Computed values

At the DFT-HSE06 level, a V_O–N complex near the Ge(001)/GeO$_2$ interface (0.4 Å into the amorphous GeO2 from interface 1) (remark: one site in one model; a metastable level; this method missed its lab check) shows a transition level above valence band of Ge (+1/0) of 0.14 eV. According to DFT-HSE06, a near-interface Ge vacancy in HfO$_2$/Ge(001) (7.5 Å into the Ge from interface 1, the upper (001) face of Ge against HfO2, at a site bonded to 4 Ge) (remark: one site in one model; one charge is only metastable; not converged with the cell's size; an unsure charge correction; this method missed its lab check) has a transition level above valence band of Ge (-3/-4) of 0.99 eV, a transition level below conduction band of Ge (-3/-4) of -0.33 eV, a transition level above valence band of amorphous HfO2 (-3/-4) of 2.79 eV and a transition level below conduction band of amorphous HfO2 (-3/-4) of 2.77 eV.